fivefold-coordinated site on GaF$_3$(01$\bar{1}$2), reaction Ga* + 3 F* + Hacac(g) → Ga vacancy + GaF2(acac)(g) + HF(g) at a top Ga atom (originally bonded to 5 F), cell area 2.01 nm²; ωB97M-V//r²SCAN+rVV10 (remark: r2SCAN+rVV10 missed its lab check on which materials etch); ΔE$_{overall}$ per atom removed 3.44 eV
bulk Cu [Fm-3m], etch reaction Cu(s) + Hacac(g) → Cu(acac)(g) + 0.5 H2(g); rev-vdW-DF2//r²SCAN+rVV10 (remark: only r2SCAN+rVV10 has a lab check's verdict); ΔE$_{overall}$ per atom removed 2.24 eV
amorphous AlOF, reaction Al* + 3 F* + Hacac(g) → Al vacancy + AlF2(acac)(g) + HF(g) at a top Al atom (originally bonded to 4 F and 2 O), in a rebuilt form of the surface, 1.39 nm² cell; r²SCAN+rVV10 (remark: this method missed its lab check on which materials etch; one site of one small amorphous model); ΔE$_{overall}$ per atom removed 4.39 eV
(010) surface of YF$_3$, reaction Y* + 3 F* + Al(CH3)3(g) → Y vacancy + YF2(CH3)(g) + AlF(CH3)2(g) at a top Y atom (originally bonded to 8 F), cell area 1.66 nm²; RPBE//r²SCAN+rVV10 (remark: r2SCAN+rVV10 missed its lab check on which materials etch); ΔE$_{overall}$ per atom removed 4.10 eV
(10$\bar{1}$4) surface of FeCl$_2$, reaction Fe* + 2 Cl* + 2 Hacac(g) → Fe vacancy + Fe(acac)2(g) + 2 HCl(g) at a top Fe atom (originally bonded to 5 Cl), cell area 1.50 nm²; RPBE//r²SCAN+rVV10 (remark: r2SCAN+rVV10 missed its lab check on which materials etch; includes a rearrangement of the surface; its electronic state is in doubt; the vacancy's form may be peculiar to r2SCAN+rVV10); ΔE$_{overall}$ per atom removed 0.09 eV
(100) surface of HfF$_4$, reaction Hf* + 4 F* + Htfac(g) → Hf vacancy + HfF3(tfac)(g) + HF(g) (tfac = trifluoroacetylacetonate) at a top Hf atom (originally bonded to 6 F), cell area 1.52 nm²; RPBE//r²SCAN+rVV10 (remark: r2SCAN+rVV10 missed its lab check on which materials etch); ΔE$_{overall}$ per atom removed 0.97 eV
α-AlF3(01-12) at its fivefold site, reaction Al* + 3 F* + 2 THF(g) → Al vacancy + AlF3(THF)2(g) at a top Al atom (originally bonded to 5 F), 1.92 nm² cell; r²SCAN+rVV10 (remark: not checked against measurements); ΔE$_{overall}$ per atom removed 3.06 eV
SrF2(111), reaction Sr* + 2 F* + SiH4(g) → Sr vacancy + SrHF(g) + SiH3F(g) at a top Sr atom (originally bonded to 7 F), 1.29 nm² cell; HSE06-D3(BJ)//r²SCAN+rVV10 (remark: r2SCAN+rVV10 missed its lab check on which materials etch); ΔE$_{overall}$ per atom removed 7.75 eV
bulk MgCl2 [R-3m], etch reaction MgCl2(s) + C2H6(g) → MgCl(C2H5)(g) + HCl(g); ωB97M-V//r²SCAN+rVV10 (remark: only r2SCAN+rVV10 has a lab check's verdict); ΔE$_{overall}$ per atom removed 5.04 eV
fluorinated wz-ZnO(10$\bar{1}$0), 11.9 F nm⁻², reaction Zn* + 2 F* + 2 CO(g) → Zn vacancy + ZnF2(CO)2(g) at a top Zn atom (originally bonded to 4 F and 1 O), cell area 1.34 nm²; RPBE//r²SCAN+rVV10 (remark: not checked against measurements; the surface is metastable, as it has a lower form); ΔE$_{overall}$ per atom removed 1.28 eV
(10$\bar{1}$4) surface of NiCl$_2$, reaction Ni* + 2 Cl* + HI(g) → Ni vacancy + NiClI(g) + HCl(g) at a top Ni atom (originally bonded to 5 Cl), cell area 1.44 nm²; rev-vdW-DF2//r²SCAN+rVV10 (remark: r2SCAN+rVV10 missed its lab check on which materials etch); ΔE$_{overall}$ per atom removed 2.48 eV
fluorinated α-Al2O3(0001), with 15.3 F per nm², reaction Al* + 3 F* + 3 HCl(g) → Al vacancy + AlCl3(g) + 3 HF(g) at a top Al atom (originally bonded to 3 O and 3 F), 1.37 nm² cell; HSE06-D3(BJ)//r²SCAN+rVV10 (remark: r2SCAN+rVV10 missed its lab check on which materials etch); ΔE$_{overall}$ per atom removed 5.07 eV
(100) surface of LiF, reaction Li* + F* + SiI4(g) → Li vacancy + LiI(g) + SiFI3(g) at a top Li atom (originally bonded to 5 F), cell area 1.18 nm²; r²SCAN+rVV10 (remark: this method missed its lab check on which materials etch); ΔE$_{overall}$ per atom removed 3.07 eV
m-ZrO$_2$($\bar{1}$11) fluorinated to 18.0 F per nm², reaction Zr* + 4 F* + 3 HI(g) → Zr vacancy + ZrFI3(g) + 3 HF(g) at a top Zr atom (originally bonded to already come out onto the surface, 6.4 Å from its site, and has 6 F), on a reconstructed surface, cell area 1.33 nm²; r²SCAN+rVV10 (remark: this method missed its lab check on which materials etch; the surface has many rebuilt forms, and lower ones may exist; the surface is metastable, as it has a lower form); ΔE$_{overall}$ per atom removed 3.41 eV
(10$\bar{1}$4) surface of CoCl$_2$, reaction Co* + 2 Cl* + 2 NMe3(g) → Co vacancy + CoCl2(NMe3)2(g) at a top Co atom (originally bonded to 5 Cl), cell area 1.49 nm²; RPBE//r²SCAN+rVV10 (remark: not checked against measurements); ΔE$_{overall}$ per atom removed -0.54 eV
(001) surface of CuCl$_2$, reaction Cu* + 2 Cl* + DME(g) → Cu vacancy + CuCl2(DME)(g) (DME = 1,2-dimethoxyethane) at a top Cu atom (originally bonded to 4 Cl), cell area 1.67 nm²; RPBE//r²SCAN+rVV10 (remark: not checked against measurements; a lower magnetic state may exist; its electronic state is in doubt); ΔE$_{overall}$ per atom removed 1.02 eV
fluorinated β-Ga2O3(010), with 11.6 F per nm², reaction Ga* + 3 F* + Hacac(g) → Ga vacancy + GaF2(acac)(g) + HF(g) at a top Ga atom (originally bonded to 3 F and 2 O), 1.37 nm² cell; rev-vdW-DF2//r²SCAN+rVV10 (remark: r2SCAN+rVV10 missed its lab check on which materials etch; the surface is metastable, as it has a lower form); ΔE$_{overall}$ per atom removed 3.07 eV
(01$\bar{1}$2) surface of InF$_3$, reaction In* + 3 F* + 2 Si(CH3)3(OCH3)(g) → In vacancy + InF(OCH3)2(g) + 2 SiF(CH3)3(g) at a top In atom (originally bonded to 6 F), cell area 1.17 nm²; rev-vdW-DF2//r²SCAN+rVV10 (remark: r2SCAN+rVV10 missed its lab check on which materials etch); ΔE$_{overall}$ per atom removed 3.82 eV
fluorine-terminated bixbyite-type In$_2$O$_3$(111) with a F surface density of 3.4 nm⁻², reaction In* + 3 F* + SiI4(g) → In vacancy + InF2I(g) + SiFI3(g) at a top In atom (originally bonded to 3 O and 3 F), cell area 1.78 nm²; RPBE//r²SCAN+rVV10 (remark: r2SCAN+rVV10 missed its lab check on which materials etch); ΔE$_{overall}$ per atom removed 2.40 eV
(001) surface of SnF$_4$, reaction Sn* + 4 F* + H2(g) → Sn vacancy + SnHF3(g) + HF(g) at a top Sn atom (originally bonded to 6 F), cell area 1.65 nm²; HSE06-D3(BJ)//r²SCAN+rVV10 (remark: r2SCAN+rVV10 missed its lab check on which materials etch); ΔE$_{overall}$ per atom removed 3.98 eV
(10$\bar{1}$0) surface of LaCl$_3$, reaction La* + 3 Cl* + Hacac(g) → La vacancy + LaCl2(acac)(g) + HCl(g) at a top La atom (originally bonded to 8 Cl), cell area 1.96 nm²; rev-vdW-DF2//r²SCAN+rVV10 (remark: r2SCAN+rVV10 missed its lab check on which materials etch); ΔE$_{overall}$ per atom removed 3.90 eV
amorphous HfO$_2$ with 6.7 F/nm², reaction Hf* + 4 F* + 3 CH4(g) → Hf vacancy + HfF(CH3)3(g) + 3 HF(g) at a top Hf atom (originally bonded to 5 F and 1 O), cell area 1.19 nm²; r²SCAN+rVV10 (remark: this method missed its lab check on which materials etch; one patch of a glass that a learned potential made; the surface is metastable, as it has a lower form); ΔE$_{overall}$ per atom removed 11.55 eV
LaF3(0001), reaction La* + 3 F* + 2 Al(CH3)3(g) → La vacancy + LaF(CH3)2(g) + 2 AlF(CH3)2(g) at a top La atom (originally bonded to 9 F), 1.33 nm² cell; HSE06-D3(BJ)//r²SCAN+rVV10 (remark: r2SCAN+rVV10 missed its lab check on which materials etch); ΔE$_{overall}$ per atom removed 7.29 eV
(110) surface of NiF$_2$, reaction Ni* + 2 F* + 2 Sn(acac)2(g) → Ni vacancy + Ni(acac)2(g) + 2 SnF(acac)(g) at a top Ni atom (originally bonded to 5 F), cell area 1.20 nm²; ωB97M-V//r²SCAN+rVV10 (remark: r2SCAN+rVV10 missed its lab check on which materials etch; another spin state is close in energy); ΔE$_{overall}$ per atom removed 3.73 eV